DFT results

| Compound | System | Theory | 4-phonon to total scattering rate ratio τ_4ph⁻¹/τ_tot⁻¹ for heat-carrying modes (phonon BTE, r2SCAN+U, 300 K) [%] | Phonon mean free path at 50% cumulative lattice thermal conductivity at 300 K (BTE, r2SCAN+U) [nm] |
|---|---|---|---|---|
| elpasolite CuF6NaRb2 | temperature: 300 | r²SCAN+U | 18.2 | 25.6 |